formula; space group; case; method; result
Sr4MnN4; P-1; -; r2SCAN meta-GGA; formation enthalpy -0.78 eV atom⁻¹
Cs2PdBi2; Cmcm; -; r2SCAN+rVV10; volume 39.9 Å³/atom
thallium vanadium sulfide (TlV₅S₈); Cm, no. 8; -; r2SCAN meta-GGA; "stiffness matrix element C11 115 GPa; stiffness matrix element C12 34.8 GPa; stiffness matrix element C13 39.4 GPa; stiffness matrix element C22 145 GPa; stiffness matrix element C23 41.0 GPa; stiffness matrix element C33 115 GPa"
C₅H₄CoNO₃P; P2₁/c, no. 14; -; r2SCAN+rVV10; "energy above the convex hull 198 meV atom⁻¹; cohesive energy Ec 5.26 eV atom⁻¹; ρ 2.28 g/cm³"
Cs2PuCl5; Pnma; -; r2SCAN+U; "average Bader volume of Cs 40.3 Å3; average Bader volume of Pu 20.3 Å3; average Bader volume of Cl 35.8 Å3"
molybdenum chloride (MoCl₄); P3̄1m, no. 162; -; HSE06 hybrid DFT; largest sphere-integrated Mo moment magnitude 1.30 μB
Ba-Au-Zn compound BaAu₂Zn; Pnma, no. 62; -; r2SCAN meta-GGA; "reflection dip wavelength λ_dip 500 nm; reflectivity at the dip 50 %"
Sc-Nb-Co-Ru compound ScNbCoRu; F4̄3m, no. 216; 99Ru Mössbauer parameters; r2SCAN meta-GGA; "Ru IS vs. Ru metal 0.22 mm/s; signed quadrupole coupling constant (QCC) of Ru 0.00 mm/s"